1. gaseous CrF5, name: chromium pentafluoride: binary-encounter-Bethe (BEB) theory on G0W0 levels//ωB97X-D3(BJ) (remark: not checked against measurements) total ionisation cross section σ_ion for 200 eV electrons 8.58 Å², total ionisation cross section σ_ion for 500 eV electrons 5.84 Å², total ionisation cross section σ_ion for 1000 eV electrons 3.77 Å²
2. gaseous BO, name: boron monoxide: binary-encounter-Bethe (BEB) theory on G0W0 levels//ωB97X-D3(BJ) (remark: not checked against measurements) total ionisation cross section σ_ion for 200 eV electrons 2.67 Å², total ionisation cross section σ_ion for 500 eV electrons 1.64 Å², total ionisation cross section σ_ion for 1000 eV electrons 1.01 Å²
3. gaseous c-C4H3F5, name: 1,1,2,2,3-pentafluorocyclobutane: binary-encounter-Bethe (BEB) theory on G0W0 levels//ωB97X-D3(BJ) (remark: not checked against measurements) total ionisation cross section σ_ion for 200 eV electrons 11.8 Å², total ionisation cross section σ_ion for 500 eV electrons 7.67 Å², total ionisation cross section σ_ion for 1000 eV electrons 4.86 Å²